| Crystal | Space group | System | Method | Remark | Result |
|---|---|---|---|---|---|
| manganese germanide (Mn₅Ge) | #155 | - | MACE-MPA-0 (machine-learned potential) | not the ground state | cell volume per atom 11.4 Å³/atom |
| Zr-Pt compound Zr₈Pt | #139 | - | PBEsol | - | E_f -0.20 eV atom⁻¹ |
| C₁₀H₇F₂N₃O | #2 | under 0.5 GPa pressure | PBEsol+D3 | doubtful | orientationally averaged effective hole mass (harmonic average) 3.422 m0 |
| titanium dichloride (TiCl₂) | #42 | +1% equibiaxial strain in (010), other strain components zero | HSE06+D3 | - | calculated band-gap energy 1.33 eV |
| CdSnSTe | #123 | - | PBEsol | - | cell volume per atom 25.6 Å³/atom |
| Ir-Al compound Ir₃Al | #140 | under 10 GPa pressure | r2SCAN | - | lattice constant a 5.193 Å; length of lattice vector c 8.105 Å; calculated density 18.35 g cm⁻³; average nearest-neighbor distance ⟨dNN⟩ 2.511 Å; min. Al–1NN distance 2.482 Å; longest center-to-vertex distance in the Al coordination polyhedron 2.596 Å |
| W5CoRu5Pt | Imm2 | - | r2SCAN | - | DOS within ~0.4 eV of EF 0.802 states/eV per atom |
| Si₂Ge₃ | #160 | under 1.5 GPa pressure | r2SCAN | - | cell volume per atom 21.2 Å³/atom |